Simulation summary

Q: What does HSE06+SOC give for holes in orthorhombic NbNiTe₅ (Cmcm)?
A: The Seebeck coefficient at 300 K (doping 1e+18 per cm³) is 0 μV/K, the Seebeck coefficient at 300 K (doping 1e+19 per cm³) is 0 μV/K and the Seebeck coefficient at 300 K (doping 1e+20 per cm³) is 0 μV/K.

Q: What does HSE06+SOC give for electrons in tetragonal Pb₂ZrTiO₆ (P4mm)?
A: The Seebeck coefficient at 300 K (doping 1e+18 per cm³) is -364 μV/K, the Seebeck coefficient at 300 K (doping 1e+19 per cm³) is -176 μV/K and the Seebeck coefficient at 300 K (doping 1e+20 per cm³) is -51 μV/K.

Q: What does HSE06+SOC give for holes in orthorhombic Sc₂Se₃ (Fddd)?
A: The Seebeck coefficient at 300 K (doping 1e+21 per cm³) is 22 μV/K.

Q: What does r2SCAN+SOC give for holes in hexagonal MoNiP₂ (P6₃/mmc) (remark: The undoped crystal's own electrons and holes change the coefficient by 10 μV/K or more up to 10²¹ per cm³ at 300 K, up to 10²¹ at 600 K and up to 10²¹ at 900 K, and the second set's often at heavier doping and lower temperature too. Those values, of which some even have their sign reversed, hang on the overlap, and on giving electrons and holes the same relaxation time. r2SCAN can close a real gap. HSE06 gives these bands no gap)?
A: The Seebeck coefficient at 300 K (doping 1e+18 per cm³) is -1 μV/K, the Seebeck coefficient at 300 K (doping 1e+19 per cm³) is -1 μV/K and the Seebeck coefficient at 300 K (doping 1e+20 per cm³) is -1 μV/K.

Q: What does HSE06+SOC give for holes in Ru4Al3B2 (P4/mmm)?
A: The Seebeck coefficient at 300 K (doping 1e+21 per cm³) is 1 μV/K.

Q: What does HSE06+SOC give for holes in cubic Sr₆TiO₈ (Fm-3m)?
A: The Seebeck coefficient at 300 K (doping 1e+18 per cm³) is 750 μV/K, the Seebeck coefficient at 300 K (doping 1e+19 per cm³) is 551 μV/K, the Seebeck coefficient at 300 K (doping 1e+20 per cm³) is 354 μV/K and the Seebeck coefficient at 300 K (doping 1e+21 per cm³) is 162 μV/K.

Task: estimate the HSE06+SOC result for electrons in In4Sb2S9 (P-3c1).
Answer: Seebeck coefficient at 300 K (doping 1e+18 per cm³) -543 μV/K, Seebeck coefficient at 300 K (doping 1e+19 per cm³) -355 μV/K, Seebeck coefficient at 300 K (doping 1e+20 per cm³) -193 μV/K and Seebeck coefficient at 300 K (doping 1e+21 per cm³) -52 μV/K

Task: estimate the HSE06+SOC result for electrons in ReP3 (Pnma).
Answer: Seebeck coefficient at 300 K (doping 1e+18 per cm³) -424 μV/K, Seebeck coefficient at 300 K (doping 1e+19 per cm³) -234 μV/K, Seebeck coefficient at 300 K (doping 1e+20 per cm³) -106 μV/K and Seebeck coefficient at 300 K (doping 1e+21 per cm³) -67 μV/K

Task: estimate the HSE06+SOC result for electrons in CsGaS₂-mC16.
Answer: Seebeck coefficient at 300 K (doping 1e+20 per cm³) -186 μV/K

Task: estimate the HSE06+SOC result for holes in LiBaGe2 (Pnma).
Answer: Seebeck coefficient at 300 K (doping 1e+20 per cm³) 1 μV/K

Task: estimate the r2SCAN+SOC result for electrons in trigonal Sc₄In₂O₉ (P-3c1).
Answer: Seebeck coefficient at 300 K (doping 1e+21 per cm³) -51 μV/K

Task: estimate the HSE06+SOC result for holes in 2-MnP₄.
Answer: Seebeck coefficient at 300 K (doping 1e+18 per cm³) 622 μV/K, Seebeck coefficient at 300 K (doping 1e+19 per cm³) 425 μV/K, Seebeck coefficient at 300 K (doping 1e+20 per cm³) 242 μV/K and Seebeck coefficient at 300 K (doping 1e+21 per cm³) 100 μV/K

Task: estimate the HSE06+SOC result for holes in orthorhombic BaTeF₆ (Fdd2) (remark: The holes are so heavy that they may hop rather than move in bands, which the calculation assumes).
Answer: Seebeck coefficient at 300 K (doping 1e+18 per cm³) 752 μV/K, Seebeck coefficient at 300 K (doping 1e+19 per cm³) 554 μV/K, Seebeck coefficient at 300 K (doping 1e+20 per cm³) 355 μV/K and Seebeck coefficient at 300 K (doping 1e+21 per cm³) 157 μV/K

Q: What does r2SCAN+SOC give for electrons in hexagonal AgAuAl₂O₄ (P-6m2) (remark: The undoped crystal's own electrons and holes change the coefficient by 10 μV/K or more up to 10¹⁸ per cm³ at 600 K and up to 10¹⁹ at 900 K, and the second set's often at heavier doping and lower temperature too. Those values hang on the gap, and on giving electrons and holes the same relaxation time. r2SCAN usually makes a gap too narrow. HSE06 gives these bands a gap of 1.36 eV)?
A: The Seebeck coefficient at 300 K (doping 1e+21 per cm³) is -25 μV/K.

Q: What does HSE06+SOC give for holes in α-BaZrF₆ (remark: The holes are so heavy that they may hop rather than move in bands, which the calculation assumes)?
A: The Seebeck coefficient at 300 K (doping 1e+18 per cm³) is 759 μV/K, the Seebeck coefficient at 300 K (doping 1e+19 per cm³) is 561 μV/K, the Seebeck coefficient at 300 K (doping 1e+20 per cm³) is 364 μV/K and the Seebeck coefficient at 300 K (doping 1e+21 per cm³) is 178 μV/K.

Q: What does r2SCAN+SOC give for holes in BaNb2O3(PO4)2 (R-3c) (remark: The holes are so heavy that they may hop rather than move in bands, which the calculation assumes)?
A: The Seebeck coefficient at 300 K (doping 1e+18 per cm³) is 720 μV/K, the Seebeck coefficient at 300 K (doping 1e+19 per cm³) is 522 μV/K, the Seebeck coefficient at 300 K (doping 1e+20 per cm³) is 330 μV/K and the Seebeck coefficient at 300 K (doping 1e+21 per cm³) is 167 μV/K.

Task: estimate the r2SCAN+SOC result for electrons in monoclinic Bi₂WO₄(TeO₃)₂ (C2/c).
Answer: Seebeck coefficient at 300 K (doping 1e+21 per cm³) -35 μV/K

Q: What does HSE06+SOC give for holes in orthorhombic Cu₂O₃ (Fdd2) (remark: The holes are so heavy that they may hop rather than move in bands, which the calculation assumes)?
A: The Seebeck coefficient at 300 K (doping 1e+18 per cm³) is 782 μV/K, the Seebeck coefficient at 300 K (doping 1e+19 per cm³) is 584 μV/K, the Seebeck coefficient at 300 K (doping 1e+20 per cm³) is 387 μV/K and the Seebeck coefficient at 300 K (doping 1e+21 per cm³) is 204 μV/K.

Q: What does HSE06+SOC give for electrons in Ag3VSe2S2 (Cmm2) (remark: The electrons are so heavy that they may hop rather than move in bands, which the calculation assumes)?
A: The Seebeck coefficient at 300 K (doping 1e+18 per cm³) is -782 μV/K, the Seebeck coefficient at 300 K (doping 1e+19 per cm³) is -584 μV/K, the Seebeck coefficient at 300 K (doping 1e+20 per cm³) is -388 μV/K and the Seebeck coefficient at 300 K (doping 1e+21 per cm³) is -204 μV/K.

Task: estimate the HSE result for electrons in orthorhombic Ca₄Ti₃O₁₀ (Pbca).
Answer: Seebeck coefficient at 300 K (doping 1e+18 per cm³) -555 μV/K, Seebeck coefficient at 300 K (doping 1e+19 per cm³) -358 μV/K, Seebeck coefficient at 300 K (doping 1e+20 per cm³) -175 μV/K and Seebeck coefficient at 300 K (doping 1e+21 per cm³) -38 μV/K

Q: What does HSE06+SOC give for holes in triclinic ZnV₂O₂F₈ (P-1) (remark: The holes are so heavy that they may hop rather than move in bands, which the calculation assumes)?
A: The Seebeck coefficient at 300 K (doping 1e+18 per cm³) is 815 μV/K, the Seebeck coefficient at 300 K (doping 1e+19 per cm³) is 617 μV/K, the Seebeck coefficient at 300 K (doping 1e+20 per cm³) is 418 μV/K and the Seebeck coefficient at 300 K (doping 1e+21 per cm³) is 222 μV/K.

Task: estimate the HSE06+SOC result for electrons in trigonal Na₃RhCl₆ (P-31c).
Answer: Seebeck coefficient at 300 K (doping 1e+21 per cm³) -124 μV/K

Task: estimate the HSE06+SOC result for electrons in α-V₂O₅.
Answer: Seebeck coefficient at 300 K (doping 1e+20 per cm³) -255 μV/K and Seebeck coefficient at 300 K (doping 1e+21 per cm³) -95 μV/K

Task: estimate the HSE06+SOC result for holes in orthorhombic Y₃WB₇ (Cmcm).
Answer: Seebeck coefficient at 300 K (doping 1e+20 per cm³) -19 μV/K